compound	space group	case	functional	remark	WF [eV]
Y4C2Te	-	(11-20) film, about 7 Å thick (on the ordered crystal's own axes), with S for the outermost Te	HSE06	doubtful	2.61
Cu-In compound CuIn3	#11	(110) surface, 7.1 Å film	r2SCAN+D4	-	4.02
Co-Ni-Ga compound Co2NiGa3	#164	(10-10) surface, 7.0 Å film	PBEsol	-	4.69
Fe2Pd8Al	C2/m	(100) surface, 13.2 Å film	HSE06	-	4.31
scandium molybdenum oxide (ScMoO2)	#166	(11-20) surface, 9.1 Å film	HSE06	doubtful: a missing or small moment may come from starting with too little spin, or none	2.30
Ti-Mo compound Ti3Mo2	#166	(0001) surface, 18.3 Å film	HSE12s	-	3.59
Sr-Ga compound Sr2Ga3	#43	(100) surface, 13.0 Å film	PBEsol	-	2.63
IrO2	P42/mnm	(100) surface, 6.7 Å film	PBEsol	-	6.30
Y-Pd-Au compound Y2Pd2Au	#127	(100) surface, 14.8 Å film	r²SCAN	-	3.38
Nb-Ni compound NbNi2	#139	(001) surface, 11.7 Å film	PBEsol	-	5.14
Au-Pd-Sn compound Au2Pd3Sn2	#12	(100) surface, 9.0 Å film	PBEsol	-	4.69
Au-In-Bi compound AuInBi	#186	(11-20) surface, 9.0 Å film	LDA	-	4.09